Computed values

Within r2SCAN, a pair of substitutional Ag and Cl atoms on the Cu sublattice of Cu (No. 225) (cell with 108 lattice sites, actual separation 4.34 Å, nominal site separation 4.37 Å, 2 mutual host neighbours) is found to have a d_min(Cl-Cu) of 2.56 Å and an off-center displacement of Cl of 0.05 Å.